DFT results

DFT-r2SCAN predicts that La3Ir4P4 (space group Immm) (remark: metallic, and in good metals electrons carry most of the heat) has a bulk/shear modulus ratio of 1.91, a longitudinal wave speed cL of 4.92 km s⁻¹, a vt of 2.73 km s⁻¹, a vm of 3.04 km s⁻¹, a Debye temperature of 341 K and a κL,min of 0.82 W/mK.
DFT-r2SCAN gives W3Al2GeSi3 (space group C2) a mean imaginary part of the interband dielectric function from 800 to 2500 nm of 11.
DFT-r2SCAN predicts that Cs3Na(O2)4 (space group I-42m) has an average net Bader charge per Cs atom of 0.89 e, an average net Bader charge per Na atom of 0.90 e and an average net Bader charge per O atom of -0.45 e.
r2SCAN+rVV10 gives monoclinic CsLiPbS2 (space group C2/m, no. 12) a minimum Li–S interatomic distance of 2.45 angstrom, a minimum Pb–S interatomic distance of 2.61 angstrom and a minimum Cs–S interatomic distance of 3.46 angstrom.
DFT-r2SCAN predicts that tetragonal FeCoRh6 (space group P4/mmm, no. 123) has a Fe magnetic moment of 3.39 μ_B and a Co magnetic moment of 2.32 μ_B.
DFT-r2SCAN predicts that trigonal Sr3ScTi2O9 (space group P-3m1, no. 164) has a hyperbolic bandwidth of 0.00 eV and a mean imaginary part of the interband dielectric function from 800 to 2500 nm of 0.76.
DFT-r2SCAN gives orthorhombic Y4NiIr3 (space group Pmmm, no. 47) a real part of the dielectric function at 633 nm of -6.8 and an Im(ε) at 633 nm of 11.
DFT-r2SCAN predicts that tetragonal RuRh4 (space group I4/m, no. 87) has a hyperbolic bandwidth of 0.00 eV and a mean imaginary part of the interband dielectric function from 800 to 2500 nm of 80.
r2SCAN+rVV10 predicts that rhombohedral ordered Rb0.5K0.5BaBr3 (space group R3, no. 146) has a heat of formation of -2.2 eV atom⁻¹.
r2SCAN+rVV10 gives trigonal Li4GaBr5 (space group P3m1, no. 156) a hole effective mass mh* in the (001) plane of 4.9 m_0.
r2SCAN+rVV10 gives monoclinic BaHCl3 (space group P2_1/c, no. 14) a mean Bader basin volume V_Bader of Ba of 26.0 Å^3, a mean Bader basin volume V_Bader of H of 3.0 Å^3 and a mean Bader basin volume V_Bader of Cl of 32.5 Å^3.
r2SCAN+rVV10 shifted to the HSE06 gap gives orthorhombic Na5TaS4Cl2 (space group Amm2, no. 38) a direct-transition absorption onset at α = 1 × 10⁴ cm⁻¹ of 3.67 eV, a theoretical offset of the absorption onset above the band gap of 0.03 eV, a direct-transition absorption onset at α = 10 × 10⁴ cm⁻¹ of 4.07 eV, a direct absorption coefficient at 589 nm of 0.00 per μm and a η_max of an ideal 0.5 μm thick solar cell (direct transitions only) of 0.6 %.
DFT-r2SCAN predicts that Y6C2O2N (space group C2/m) has an elastic constant C11 of 255 GPa, an elastic constant C12 of 63.5 GPa, an elastic constant C13 of 61.5 GPa, an elastic constant C22 of 248 GPa, an elastic constant C23 of 55.1 GPa and an elastic constant C33 of 228 GPa.
r2SCAN+U predicts that tetragonal La3AcCu2O8 (space group P4mm, no. 99) has a theoretical direct gap Eg^dir of 0.84 eV and a theoretical band gap including spin-orbit coupling of 0.52 eV.
DFT-r2SCAN gives orthorhombic LaAuAl (space group Pnma, no. 62) a heat of formation of -0.8 eV atom⁻¹.
r2SCAN+rVV10 predicts that C18H14N2O4S (space group P-1) has a cell volume per atom of 10 Å^3/atom.